anti-Th3P4-type Y4Sb3(411)
functional: r²SCAN
surface formation energy: 1.01 J/m^2

rhombohedral PbNb2O6(0001) (space group R3m, no. 160)
functional: r²SCAN
remark: may be polar
surface formation energy: 0.88 J/m^2

CaCu5-type YFe5(21-30)
functional: r²SCAN
surface formation energy: 2.02 J/m^2

lanthanum nickel boride LaNi4B (space group P6/mmm, no. 191), (11-22) face, no spin
functional: r2SCAN+rVV10
surface formation energy: 1.99 J/m^2

rhodium telluride Rh3Te4 (space group C2/m, no. 12), (20-1) face
functional: RPBE
surface formation energy: 0.15 J/m^2

Ti2Ta2C3 (space group C2/m), (101) surface
functional: r²SCAN
surface formation energy: 2.18 J/m^2

hafnium zirconium nitride HfZr2N (space group Cmc2_1, no. 36), (010) face
functional: r2SCAN+rVV10
surface formation energy: 2.01 J/m^2

Hf6ON2 (space group P-31m), (11-21) surface
functional: r²SCAN
surface formation energy: 1.80 J/m^2

indium gallium aluminum oxide InGa2AlO6 (space group Cm, no. 8), (40-1) face
functional: r²SCAN
surface formation energy: 1.08 J/m^2

Y18AgCu5Si6S42(01-12) (space group R3, no. 146)
functional: r²SCAN
remark: perhaps lowered by a distortion
surface formation energy: 0.73 J/m^2

strontium beryllium hafnium oxide Sr23BeHf4O32 (space group Cm, no. 8), (110) face
functional: r²SCAN
surface formation energy: 0.67 J/m^2

lanthanum nickel platinum boride LaNi2PtB (space group Imma, no. 74), (031) face, no spin
functional: r²SCAN
surface formation energy: 1.71 J/m^2

CuPt-ordered InSb0.5As0.5(11-26)
functional: r2SCAN+rVV10
surface formation energy: 0.65 J/m^2

barium copper scandium oxide Ba4Cu2Sc2O9 (space group Fmmm, no. 69), (100) face
functional: r²SCAN
surface formation energy: 0.97 J/m^2

CdZr4N3 (space group P63/mmc), (10-10) surface
functional: r²SCAN
surface formation energy: 1.81 J/m^2

ordered KTe0.5Se1.5(100) (space group P2_1/c, no. 14)
functional: r2SCAN+rVV10
surface formation energy: 0.17 J/m^2

chalcopyrite ZnSnP2(111) (space group I-42d, no. 122)
functional: r²SCAN
remark: may be polar
surface formation energy: 0.96 J/m^2

manganese iron silicide Mn2FeSi (space group F-43m, no. 216), (111) face
functional: GGA-PBEsol
surface formation energy: 3.17 J/m^2

lutetium yttrium bismuth oxide Lu8Y7BiO24 (space group P-3m1, no. 164), (11-20) face
functional: r²SCAN
surface formation energy: 1.31 J/m^2

half-Heusler MnCoSb (space group F-43m), (100) surface
functional: r²SCAN
surface formation energy: 1.60 J/m^2

cerium ruthenium boride CeRu3B2 (space group P6/mmm, no. 191), (20-21) face
functional: r²SCAN
surface formation energy: 2.18 J/m^2

Sc2SnO2 (space group I4/mmm), (102) surface
functional: r²SCAN
surface formation energy: 0.88 J/m^2

Sc-Pt-Al compound ScPtAl5 (space group P4/mmm, no. 123), (001) face
functional: r²SCAN
surface formation energy: 1.36 J/m^2

barium copper scandium oxide Ba2CuScO4 (space group P4/mmm, no. 123), (110) face
functional: r²SCAN
surface formation energy: 0.91 J/m^2

Zr-Fe-Al compound Zr6FeAl2 (space group P-62m, no. 189), (11-21) face
functional: r²SCAN
surface formation energy: 1.75 J/m^2

titanium beryllium nitride Ti4BeN2 (space group Cmcm, no. 63), (130) face
functional: GGA-PBEsol
surface formation energy: 2.18 J/m^2

lanthanum aluminum oxide La4Al6O15 (space group C2/c, no. 15), (100) face
functional: r²SCAN
surface formation energy: 1.13 J/m^2

Sc4BS3 (space group Cmmm), (010) surface
functional: r2SCAN+rVV10
surface formation energy: 1.09 J/m^2

Zn8WTe7O32(11-1) (space group C2, no. 5)
functional: r²SCAN
surface formation energy: 0.93 J/m^2

Ba8Bi4O3 (space group I4/mmm), (001) surface
functional: r2SCAN+rVV10
surface formation energy: 0.33 J/m^2

Ca2Pd3Ge (space group R-3m), (11-23) surface
functional: r2SCAN+rVV10
surface formation energy: 1.25 J/m^2

YAlTeO6(10-11) (space group P312, no. 149)
functional: r²SCAN
remark: may be polar
surface formation energy: 1.53 J/m^2